Simulation summary

- trigonal BeZnSeTe (space group P3m1, trigonal): PBE+D3(BJ) calculated minimum direct band gap 1.448 eV